Simulation summary

According to r2SCAN meta-GGA, orthorhombic Ti₃NbSn₂ in Cmmm, no. 65 has an electric field gradient Vzz at Nb of -3.39 ×10²¹ V/m², a niobium electric field gradient (EFG) asymmetry parameter of 0.95, an abs(CQ) for Nb of 26.2 MHz, a highest ν_NQR(Nb) of 4.03 MHz, an electric field gradient Vzz at Sn of 3.67 ×10²¹ V/m² and a tin electric field gradient (EFG) asymmetry parameter of 0.08.

According to r2SCAN meta-GGA, tetragonal WIr₂Zn in P4/mmm, no. 123 has an electric field gradient Vzz at W of 1.41 ×10²¹ V/m², a tungsten electric field gradient (EFG) asymmetry parameter of 0.00, an electric field gradient Vzz at Zn of -0.27 ×10²¹ V/m², a zinc electric field gradient (EFG) asymmetry parameter of 0.00, an abs(CQ) for Zn of 0.796 MHz and a highest ν_NQR(Zn) of 0.239 MHz.

At the r2SCAN meta-GGA level, rhombohedral MgPd₂Zn₂Ga₂ in R3̄m, no. 166 shows an electric field gradient Vzz at Ga of 9.83 ×10²¹ V/m², a gallium electric field gradient (EFG) asymmetry parameter of 0.00, an abs(CQ) for Ga of 40.6 MHz and a highest ν_NQR(Ga) of 20.3 MHz.

According to r2SCAN meta-GGA, rhombohedral SrGa₂Sb₂O₇ in R32, no. 155 has an electric field gradient Vzz at Sr of -3.51 ×10²¹ V/m², a strontium electric field gradient (EFG) asymmetry parameter of 0.00, an abs(CQ) for Sr of 25.8 MHz, a highest ν_NQR(Sr) of 4.31 MHz, an electric field gradient Vzz at Ga of -0.65 ×10²¹ V/m² and a gallium electric field gradient (EFG) asymmetry parameter of 0.00.

According to r2SCAN meta-GGA, Rb2Hg3ZnF12 in R-3m has an electric field gradient Vzz at Rb of -1.36 ×10²¹ V/m², a rubidium electric field gradient (EFG) asymmetry parameter of 0.00, an abs(CQ) for Rb of 4.38 MHz, a highest ν_NQR(Rb) of 2.19 MHz, an electric field gradient Vzz at Zn of -0.43 ×10²¹ V/m² and a zinc electric field gradient (EFG) asymmetry parameter of 0.00.

According to r2SCAN meta-GGA, V5Fe6Zn in Immm has an electric field gradient Vzz at Zn of 0.58 ×10²¹ V/m², a zinc electric field gradient (EFG) asymmetry parameter of 0.56, an abs(CQ) for Zn of 1.71 MHz and a highest ν_NQR(Zn) of 0.486 MHz.

According to r2SCAN meta-GGA, tetragonal Y₄AgGa₃ in P4/mmm, no. 123 has an electric field gradient Vzz at Y of -0.47 ×10²¹ V/m², an yttrium electric field gradient (EFG) asymmetry parameter of 0.56, an electric field gradient Vzz at Ag of -0.27 ×10²¹ V/m² and a silver electric field gradient (EFG) asymmetry parameter of 0.00.

According to r2SCAN+rVV10, orthorhombic RbC₂N₂I₃ in Pmmn, no. 59 has an electric field gradient Vzz at N of -7.28 ×10²¹ V/m², a nitrogen electric field gradient (EFG) asymmetry parameter of 0.00, an abs(CQ) for N of 3.60 MHz and a highest ν_NQR(N) of 2.70 MHz.

At the r2SCAN meta-GGA level, cubic VNi₄Pt in F4̄3m, no. 216 shows an electric field gradient Vzz at V of 0.00 ×10²¹ V/m², an electric field gradient Vzz at Ni of -0.81 ×10²¹ V/m², a nickel electric field gradient (EFG) asymmetry parameter of 0.00, an abs(CQ) for Ni of 3.16 MHz, a highest ν_NQR(Ni) of 1.58 MHz and an electric field gradient Vzz at Pt of 0.00 ×10²¹ V/m².

At the r2SCAN+rVV10 level, monoclinic La₃PTe₂ in C2/m, no. 12 shows an electric field gradient Vzz at P of 0.22 ×10²¹ V/m² and a phosphorus electric field gradient (EFG) asymmetry parameter of 0.38.

At the r2SCAN meta-GGA level, tetragonal Ta₄Rh₅ in I4/mmm, no. 139 shows an electric field gradient Vzz at Ta of 3.39 ×10²¹ V/m², a tantalum electric field gradient (EFG) asymmetry parameter of 0.11, an abs(CQ) for Ta of 260 MHz and a highest ν_NQR(Ta) of 55.6 MHz.

According to r2SCAN meta-GGA, trigonal CaBe₂As₂ in P3̄m1, no. 164 has an electric field gradient Vzz at Ca of -0.71 ×10²¹ V/m², a calcium electric field gradient (EFG) asymmetry parameter of 0.00, an abs(CQ) for Ca of 0.701 MHz, a highest ν_NQR(Ca) of 0.150 MHz, an electric field gradient Vzz at Be of 0.047 ×10²¹ V/m² and a beryllium electric field gradient (EFG) asymmetry parameter of 0.00.

According to r2SCAN meta-GGA, monoclinic Sr₈RhAu₂ in C2/m, no. 12 has an electric field gradient Vzz at Rh of -2.76 ×10²¹ V/m² and a rhodium electric field gradient (EFG) asymmetry parameter of 0.46.

At the r2SCAN meta-GGA level, orthorhombic TiPdAs in Pnma, no. 62 shows an electric field gradient Vzz at Ti of -2.44 ×10²¹ V/m², a titanium electric field gradient (EFG) asymmetry parameter of 0.29, an abs(CQ) for Ti of 14.6 MHz, a highest ν_NQR(Ti) of 3.10 MHz, an electric field gradient Vzz at As of 5.75 ×10²¹ V/m² and an arsenic electric field gradient (EFG) asymmetry parameter of 0.33.

According to r2SCAN meta-GGA, Li2La2Ti3O10 in I4/mmm has an electric field gradient Vzz at Li of 0.22 ×10²¹ V/m², a lithium electric field gradient (EFG) asymmetry parameter of 0.00, an abs(CQ) for Li of 0.215 MHz, a highest ν_NQR(Li) of 0.108 MHz, an electric field gradient Vzz at La of 1.76 ×10²¹ V/m² and a lanthanum electric field gradient (EFG) asymmetry parameter of 0.00.

According to r2SCAN meta-GGA, tetragonal V₂MnCoIr₂Al₂ in P4̄m2, no. 115 has an electric field gradient Vzz at V of -0.87 ×10²¹ V/m², a vanadium electric field gradient (EFG) asymmetry parameter of 0.72, an abs(CQ) for V of 1.10 MHz, a highest ν_NQR(V) of 0.222 MHz, an electric field gradient Vzz at Mn of -0.57 ×10²¹ V/m² and a manganese electric field gradient (EFG) asymmetry parameter of 0.00.

According to r2SCAN meta-GGA, HfZrZn17 in R3m has an electric field gradient Vzz at Hf of 3.99 ×10²¹ V/m², a hafnium electric field gradient (EFG) asymmetry parameter of 0.00, an abs(CQ) for Hf of 325 MHz, a highest ν_NQR(Hf) of 69.7 MHz, an electric field gradient Vzz at Zr of 1.39 ×10²¹ V/m² and a zirconium electric field gradient (EFG) asymmetry parameter of 0.00.

At the r2SCAN meta-GGA level, Pd5Cu5Ag2 in P-1 shows an electric field gradient Vzz at Ag of 2.46 ×10²¹ V/m² and a silver electric field gradient (EFG) asymmetry parameter of 0.60.

At the r2SCAN+rVV10 level, TcSO6F in P21/c shows an electric field gradient Vzz at Tc of 8.79 ×10²¹ V/m², a technetium electric field gradient (EFG) asymmetry parameter of 0.18, an abs(CQ) for Tc of 27.4 MHz, a highest ν_NQR(Tc) of 4.56 MHz, an electric field gradient Vzz at S of 7.22 ×10²¹ V/m² and a sulfur electric field gradient (EFG) asymmetry parameter of 0.06.

According to r2SCAN meta-GGA, monoclinic Nd₂V₂O₄(SeO₃)₄·H₂O in C2/c, no. 15 has an electric field gradient Vzz at V of 2.57 ×10²¹ V/m², a vanadium electric field gradient (EFG) asymmetry parameter of 0.94, an abs(CQ) for V of 3.23 MHz, a highest ν_NQR(V) of 0.627 MHz, an electric field gradient Vzz at H of 4.08 ×10²¹ V/m² and a hydrogen electric field gradient (EFG) asymmetry parameter of 0.11.

According to r2SCAN meta-GGA, Sr2PtAu3Zn4 in P-4m2 has an electric field gradient Vzz at Sr of 0.61 ×10²¹ V/m², a strontium electric field gradient (EFG) asymmetry parameter of 0.72, an abs(CQ) for Sr of 4.50 MHz and a highest ν_NQR(Sr) of 0.718 MHz.

According to r2SCAN+U+rVV10, triclinic CsMnSeBr₆ in P1, no. 1 has an electric field gradient Vzz at Cs of -4.16 ×10²¹ V/m², a cesium electric field gradient (EFG) asymmetry parameter of 0.61, an abs(CQ) for Cs of 0.345 MHz, a highest ν_NQR(Cs) of 0.071 MHz, an electric field gradient Vzz at Mn of -4.54 ×10²¹ V/m² and a manganese electric field gradient (EFG) asymmetry parameter of 0.78.

According to r2SCAN meta-GGA, monoclinic LaCuAg in C2/m, no. 12 has an electric field gradient Vzz at La of -4.47 ×10²¹ V/m², a lanthanum electric field gradient (EFG) asymmetry parameter of 0.46, an abs(CQ) for La of 22.2 MHz, a highest ν_NQR(La) of 4.66 MHz, an electric field gradient Vzz at Cu of 5.98 ×10²¹ V/m² and a copper electric field gradient (EFG) asymmetry parameter of 0.68.

At the r2SCAN+rVV10 level, Ba2BiFeS5 in Pnma shows an electric field gradient Vzz at Ba of -2.27 ×10²¹ V/m², a barium electric field gradient (EFG) asymmetry parameter of 0.79, an abs(CQ) for Ba of 12.9 MHz, a highest ν_NQR(Ba) of 7.11 MHz, an electric field gradient Vzz at Bi of -42.5 ×10²¹ V/m² and a bismuth electric field gradient (EFG) asymmetry parameter of 0.20.

According to r2SCAN meta-GGA, orthorhombic Ta₃GaSi in Cmmm, no. 65 has an electric field gradient Vzz at Ga of -3.29 ×10²¹ V/m², a gallium electric field gradient (EFG) asymmetry parameter of 0.21, an abs(CQ) for Ga of 13.6 MHz, a highest ν_NQR(Ga) of 6.85 MHz, an electric field gradient Vzz at Si of 1.16 ×10²¹ V/m² and a silicon electric field gradient (EFG) asymmetry parameter of 0.50.

At the r2SCAN+rVV10 level, monoclinic NaLiSnSe₂ in C2/m, no. 12 shows an electric field gradient Vzz at Na of -0.93 ×10²¹ V/m², a sodium electric field gradient (EFG) asymmetry parameter of 0.70, an abs(CQ) for Na of 2.34 MHz, a highest ν_NQR(Na) of 1.26 MHz, an electric field gradient Vzz at Li of 0.04 ×10²¹ V/m² and a lithium electric field gradient (EFG) asymmetry parameter of 0.29.

At the r2SCAN meta-GGA level, tetragonal Hf₄TaN₄ in I4/m, no. 87 shows an electric field gradient Vzz at Hf of 4.94 ×10²¹ V/m², a hafnium electric field gradient (EFG) asymmetry parameter of 0.55, an abs(CQ) for Hf of 403 MHz, a highest ν_NQR(Hf) of 83.5 MHz, an electric field gradient Vzz at Ta of -6.81 ×10²¹ V/m² and a tantalum electric field gradient (EFG) asymmetry parameter of 0.00.

At the r2SCAN meta-GGA level, monoclinic ZnTiSb₂O₆ in Pm, no. 6 shows an electric field gradient Vzz at Zn of 6.76 ×10²¹ V/m², a zinc electric field gradient (EFG) asymmetry parameter of 0.78, an abs(CQ) for Zn of 20.0 MHz, a highest ν_NQR(Zn) of 5.47 MHz, an electric field gradient Vzz at Ti of 4.15 ×10²¹ V/m² and a titanium electric field gradient (EFG) asymmetry parameter of 0.01.

At the r2SCAN meta-GGA level, YPd4As2 in P42/mnm shows an electric field gradient Vzz at Y of -4.04 ×10²¹ V/m², an yttrium electric field gradient (EFG) asymmetry parameter of 0.09, an electric field gradient Vzz at As of -9.00 ×10²¹ V/m², an arsenic electric field gradient (EFG) asymmetry parameter of 0.71, an abs(CQ) for As of 67.7 MHz and a highest ν_NQR(As) of 36.6 MHz.

At the r2SCAN+rVV10 level, monoclinic RbLuFeS₃ in P2₁/m, no. 11 shows an electric field gradient Vzz at Rb of -3.87 ×10²¹ V/m², a rubidium electric field gradient (EFG) asymmetry parameter of 0.56, an abs(CQ) for Rb of 12.5 MHz, a highest ν_NQR(Rb) of 6.56 MHz, an electric field gradient Vzz at Lu of 7.27 ×10²¹ V/m² and a lutetium electric field gradient (EFG) asymmetry parameter of 0.31.

At the r2SCAN meta-GGA level, tetragonal Y₂MnGaC in P4/mmm, no. 123 shows an electric field gradient Vzz at Y of -17.0 ×10²¹ V/m², an yttrium electric field gradient (EFG) asymmetry parameter of 0.19, an electric field gradient Vzz at Mn of -16.7 ×10²¹ V/m², a manganese electric field gradient (EFG) asymmetry parameter of 0.00, an abs(CQ) for Mn of 133 MHz and a highest ν_NQR(Mn) of 40.0 MHz.

At the r2SCAN meta-GGA level, tetragonal MoPd₁₂Al₃ in P4/mmm, no. 123 shows an electric field gradient Vzz at Mo of 1.30 ×10²¹ V/m², a molybdenum electric field gradient (EFG) asymmetry parameter of 0.00, an abs(CQ) for Mo of 0.692 MHz and a highest ν_NQR(Mo) of 0.207 MHz.